First-principles data

When monoclinic CrPdSe4 (#12) is calculated with r2SCAN + spin-orbit coupling, the m_orb(Cr) for M ∥ [1 0 0.90] is -0.007 μB and the Cr orbital magnetic moment (spin quantization axis along b) is -0.016 μB.
When orthorhombic B4Mn2Ta (#71) is calculated with r2SCAN + spin-orbit coupling, the mL(Ta) with spins along the a direction is -0.014 μB, the mL(Mn) with spins along the a direction is 0.040 μB and the Ta orbital magnetic moment (spin quantization axis along b) is -0.008 μB.
When tetragonal Cr2MnPd9 (#123) is calculated with r2SCAN + spin-orbit coupling, the local orbital moment on Cr for spin quantisation along the c axis is 0.020 μB, the local orbital moment on Mn for spin quantisation along the c axis is 0.016 μB, the μ_orb of Cr (spins ∥ [110]) is 0.019 μB and the μ_orb of Mn (spins ∥ [110]) is 0.015 μB.
When tetragonal PdPt5Rh4 (#123) is calculated with r2SCAN + spin-orbit coupling, the local orbital moment on Pd for spin quantisation along the c axis is 0.029 μB and the mL(Pd) with spins along the a direction is 0.001 μB.
When cubic FeO6Sr2Ta (#225) is calculated with r2SCAN + spin-orbit coupling, the μ_orb of Fe (spins ∥ [1 1 −1]) is 0.014 μB and the μ_orb of Fe (spins ∥ [1 −1 0]) is 0.014 μB.
When tetragonal FePt9V2 (#123) is calculated with r2SCAN + spin-orbit coupling, the local orbital moment on Fe for spin quantisation along the c axis is 0.078 μB and the mL(Fe) with spins along the a direction is 0.062 μB.
When tetragonal Fe4Ni15Rh (#123) is calculated with r2SCAN + spin-orbit coupling, the local orbital moment on Rh for spin quantisation along the c axis is 0.081 μB and the mL(Rh) with spins along the a direction is 0.094 μB.
We ran r2SCAN + spin-orbit coupling on cubic CrMgRh2 (#225) and found that its local orbital moment on Cr for spin quantisation along the c axis is -0.003 μB and its mL(Cr) with spins along the a direction is 0.001 μB.
We ran r2SCAN + spin-orbit coupling on rhombohedral F6WZn (#148) and found that its local orbital moment on W for spin quantisation along the c axis is -0.233 μB, its local orbital moment on F for spin quantisation along the c axis is 0.005 μB, its mL(W) with spins along the a direction is -0.398 μB and its mL(F) with spins along the a direction is -0.004 μB.
When tetragonal FeIr4V5 (#123) is calculated with r2SCAN + spin-orbit coupling, the local orbital moment on Fe for spin quantisation along the c axis is 0.040 μB and the mL(Fe) with spins along the a direction is 0.037 μB.
We ran r2SCAN + spin-orbit coupling on orthorhombic MnSbZr (#62) and found that its Mn orbital magnetic moment (spin quantization axis along b) is 0.031 μB, its local orbital moment on Zr for spin quantisation along the c axis is 0.005 μB and its local orbital moment on Mn for spin quantisation along the c axis is 0.032 μB.
When monoclinic CsMnSe2 (#15) is calculated with r2SCAN + spin-orbit coupling, the m_orb(Mn) for M ∥ [0.04 1 0.04] is 0.030 μB and the m_orb(Mn) for M ∥ [1 −0.01 0.55] is 0.032 μB.